{"formula": "CuGaW2O8", "sg": "P2", "case": "[001] axis strained uniaxially by -3.6%", "xc": "PET-MAD-S 1.6 (machine-learned potential)", "energy relative to the unstrained cell [meV/atom]": 9.143, "uniaxial stress, positive in tension [GPa]": -7.475}
{"formula": "Nb4CN3", "sg": "Pmm2", "case": "+2.25% shear strain between [100] and [001]", "xc": "PET-MAD-S 1.6 (machine-learned potential)", "energy relative to the unstrained cell [meV/atom]": 2.898, "shear stress [GPa]": 3.750}
{"formula": "GaAl2Sb3", "sg": "P3m1", "case": "(10-10) in-plane biaxial strain of +0.8%", "xc": "PBE+SOC", "energy relative to the unstrained cell [meV/atom]": 1.161, "mean in-plane stress, positive in tension [GPa]": 0.769}
{"formula": "Pb4GeSn3", "sg": "P2", "case": "[001] axis strained uniaxially by +1%", "xc": "PET-OMat-S (machine-learned potential)", "energy relative to the unstrained cell [meV/atom]": 0.226, "uniaxial stress, positive in tension [GPa]": 0.197}
{"formula": "NbRu", "sg": "P4/mmm", "case": "+2.4% [110] uniaxial strain, lateral dimensions fixed", "xc": "PET-OMat-S (machine-learned potential)", "energy relative to the unstrained cell [meV/atom]": 8.123, "uniaxial stress, positive in tension [GPa]": 6.555}
{"formula": "Ba3Au2", "sg": "R-3", "case": "(0001) in-plane biaxial strain of +2%, no out-of-plane cell relaxation", "xc": "CHGNet 0.3.0 (machine-learned potential)", "energy relative to the unstrained cell [meV/atom]": 3.937, "mean in-plane stress, positive in tension [GPa]": 0.775}
{"formula": "W2SSe3", "sg": "P-6m2", "case": "[11-20] axis strained uniaxially by -1%", "xc": "PBE+D3(BJ)", "energy relative to the unstrained cell [meV/atom]": 1.215, "uniaxial stress, positive in tension [GPa]": -2.055}
{"formula": "zinc-blende BP", "sg": "F-43m", "case": "+2.25% biaxial strain in the (001) plane", "xc": "GGA-PBEsol", "energy relative to the unstrained cell [meV/atom]": 13.41, "mean in-plane stress, positive in tension [GPa]": 7.813}